Compound  Space group  Case  Theory  Remark  Result  expt.
Al<sub>2</sub>NP  R-3m  (11-20) face, 6.3 Å film  GGA-PBEsol  -  surface energy 0.54 J/m2  -
Al<sub>3</sub>As<sub>2</sub>Ga<sub>3</sub>PSb<sub>3</sub>  P31m  (10-10) face, 6.3 Å film  PBE+D3  doubtful: it includes the strain energy of another functional's geometry  surface energy 0.66 J/m2  -
NbS<sub>4</sub>Se<sub>2</sub>W<sub>2</sub>  Cm  two-dimensional crystal, 2 layers  optB88-vdW  doubtful: it includes the strain energy of another functional's geometry  energy of cleavage 0.43 J/m2  -
rutile titanium dioxide  -  (001) face, 8.9 Å film  HSE  -  calculated band-gap energy 4.03 eV  bulk TiO2 (rutile, P42/mnm): band gap 3.0 eV (bulk)